Formula, Symmetry, System, Theory, Result
HfMo3S6Te2, P3m1, -, BEEF-vdW, "near-Fermi-level density of states (DOS, window half-width ≈ 0.4 eV) 0.215 states/eV per atom"
MoPt2-type VNi₂, -, "biaxial ε_∥ = -2.4%, (001) plane", DFT (PBEsol), lowest q = 0 optical phonon frequency ν_opt (minus sign if imaginary) 207.1 1/cm